Simulation summary

[transition-state theory on r2SCAN-D4//PBE0-D3(BJ) with Lindemann falloff] gas-phase reaction SiH3N(C(CH3)(NCH3))(CH3) → HMe-amd + SiH2, HMe-amd: N,N'-dimethylacetamidine (remark: the same calculation in ωB97M-V missed its lab check on main-group rates; the saddle lies below the separated products): log10(k_max / s⁻¹) at 300 °C in 100 Pa N₂, with k_max an upper bound on the rate constant = -8.1
[a collision-limit estimate on ωB97M(2)//PBE0-D3(BJ) with Lindemann falloff] the gas-phase reaction Rh(C2H4)2(acac) → Rh(C2H4)(acac) + C2H4, acac: acetylacetonate (remark: not checked against measurements): log10(k_max / s⁻¹) at 300 °C in 100 Pa N₂, with k_max an upper bound on the rate constant = 2.2
[a collision-limit estimate on ωB97M(2)//PBE0-D3(BJ) with Lindemann falloff] gas-phase reaction SiH3CH3 → SiH2CH3 + H (remark: not checked against measurements): log10(k_max / s⁻¹) at 300 °C in 100 Pa N₂, with k_max an upper bound on the rate constant = -18.3
[a collision-limit estimate on PBE0-D3(BJ) with Lindemann falloff] the gas-phase reaction SiI3CH3 → CH3 + SiI3 (remark: not checked against measurements): log10(k_max / s⁻¹) at 300 °C in 100 Pa N₂, with k_max an upper bound on the rate constant = -12.4